First-principles data

crystal & space group & experiment & theory & result \\
\hline
EuLaRbF6 & P3, No. 143 & - & DFT-r2SCAN & volume per atom 15.8 A^3/atom \\
NbScSb & I4/mmm, No. 139 & - & DFT-r2SCAN & G 50 GPa; E 131 GPa \\
europium thiosilicate & P21/m, No. 11 & density = 4.561 g/cm³ (monoclinic, single crystal, calculated from X-ray cell) & DFT-PBE & crystal density 4.57 g/cm3; E_hull (compound itself excluded from the hull) 0 meV/atom; E_coh 4.49 eV atom⁻¹; total DOS at the Fermi energy 0.06 per eV per atom \\
Mn2LiRbP2 & P-3m1, No. 164 & - & r2SCAN+rVV10 & crystal density 3.60 g/cm3; E_hull (compound itself excluded from the hull) 65 meV/atom; E_coh 3.39 eV atom⁻¹ \\